DFT results

According to BLYP+D3(BJ), SrCa5O6 (No. 12) (remark: doubtful: it includes the strain energy of another functional's geometry) has an E_f of -3.54 eV atom⁻¹.

At the PBEsol level, Ag2SiTe3 (Cmc21) shows an E_f of -0.02 eV atom⁻¹.